DFT results

| Formula | Symmetry | Method | Result |
|---|---|---|---|
| Bi(NH2)Se | Immm | optB86b-vdW | computed Eg (direct) 0.67 eV |
| monoclinic Ba2SrNbO5(OH) | Cm, no. 8 | HSE06 | computed Eg (direct) 5.05 eV |
| rhombohedral LuHBr2 | R3m, no. 160 | HSE06 | computed Eg (direct) 4.71 eV |
| cubic Ba2CaTeO6 | Fm-3m, no. 225 | HSE06 | computed Eg (direct) 5.22 eV |
| trigonal Tl3(BH4)Cl2 | P3m1, no. 156 | vdW-DF-cx | computed Eg (direct) 2.60 eV |
| trigonal YGeSbO6 | P312, no. 149 | HSE06 | computed Eg (direct) 5.86 eV; computed Eg^SOC 5.61 eV; ρ_calc 5.79 g/cm^3; formation energy with respect to competing phases -23 meV/atom |
| CdZnBe2Te4 | I-4 | HSE06 | computed Eg (direct) 2.82 eV |
| tetragonal YBiO2Br2 | P4mm, no. 99 | r2SCAN | computed Eg (direct) 3.35 eV |